DFT results

At the SCAN level, Si_{Ga} in tetragonal ScGa2AlN4 in #111 (1/8 substitution) (remark: doubtful: it includes the strain energy of another functional's geometry) shows a substitutional energy of 0.13 eV.